DFT results

compound	symmetry	theory	g(E_F) [per eV per atom]
ZrIn	P4/mmm	r2SCAN	0.58
yttrium manganese nickel phosphide (Y₂MnNi₃P₄)	P4̄m2	r2SCAN	0.32
intermetallic MgIr₂Al₂	P4/mbm	r2SCAN	0.24
Y3ScAu4	P4/mmm	r2SCAN	0.56
intermetallic Ba₂Au₃ZnBi₄	P4̄m2	r2SCAN+rVV10	0.21
intermetallic V₃Al₇	C2/m	r2SCAN	0.45
cobalt chromium nitride (CoCrN₂)	R3m	r2SCAN	0.44
calcium bismuth arsenide (Ca₂BiAs₂)	P4/mbm	r2SCAN+rVV10	0.29
YGaAl2	Cmcm	r2SCAN	0.61
molybdenum chromium boride (Mo₂CrB₂)	Immm	r2SCAN	0.57
intermetallic Mg₂Ag₃Al	Cmmm	r2SCAN	0.22
SrMg6Cu2	P4/mmm	r2SCAN	0.44
intermetallic ZrPdPt₂	P4/mmm	r2SCAN	0.13
intermetallic FeAu₂	I4/mmm	r2SCAN	0.57
EuAlSn	P63/mmc	r2SCAN	0.20
lanthanum magnesium silicide (LaMgSi₂)	I4₁/amd	r2SCAN	0.22
ruthenium aluminum silicide (Ru₃AlSi₂)	P4/mmm	r2SCAN	0.23
intermetallic Zr₆FeCo	Amm2	r2SCAN	0.84
intermetallic ZrRuGa	P6̄2m	r2SCAN	0.72
LaPtGeO	P4/nmm	r2SCAN	0.29
YMg3Cu2	P63/mmc	r2SCAN	0.63
intermetallic SrAuZn₂Al	I4mm	r2SCAN	0.47
intermetallic TiFe₆Ga	P4/mmm	r2SCAN	0.43
intermetallic WRu₂Ir	Amm2	r2SCAN	0.63